Compound  Space group  Functional  E<sub>f</sub> [eV atom⁻¹]
BaNiC  Pnma  DFT-r2SCAN  0.14
Zr<sub>3</sub>O<sub>2</sub>N<sub>2</sub>F<sub>2</sub>  P-3m1  DFT-r2SCAN  -3.04
lutetium orthoaluminate perovskite  -  DFT-r2SCAN  -3.61
Ca<sub>2</sub>(BF<sub>4</sub>)F<sub>3</sub>  C2/m  r²SCAN+rVV10  -3.77